First-principles data

Calculations on the chromium silicide Cr3Si4 [I4/mmm] with RPA on RPBE's orbitals, for r2SCAN's lowest face yield a surface energy γ (RPA) of 1.95 J/m2.
With r2SCAN meta-GGA, we obtain for monoclinic PbTeO3 an E_f of -1.21 eV/atom.
Calculations on the (10-14) surface of Ti3ON [R3c] with r2SCAN+rVV10 yield a surface energy σ of 2.46 J/m2.
With r2SCANh, we obtain for ScAuPb [F-43m] a magnetization M of 0.00 Bohr magnetons per atom.
With r2SCAN meta-GGA, we obtain for the (0 1 3) surface of indium aluminum fluoride In3AlF6 [Immm] (remark: perhaps lowered by a distortion) a surface energy σ of 0.06 J/m2.
With r2SCAN meta-GGA, we obtain for the copper beryllium aluminum oxide CuBe2AlO4 [P-3m1] an E_f of -2.63 eV/atom.
Calculations on the rubidium gallium sulfide RbGaS2 [C2/c] with r2SCAN+rVV10 yield a magnetization M of 0.00 Bohr magnetons per atom.
With r2SCAN meta-GGA, we obtain for the calcium gallium aluminum oxide Ca4Ga7AlO16 [Pmn2_1] a hydrogenic donor binding energy of 30.5 meV, a donor Bohr radius of 16.8 Å and a static permittivity ε_s in the screened Coulomb potential of a point charge of 13.9.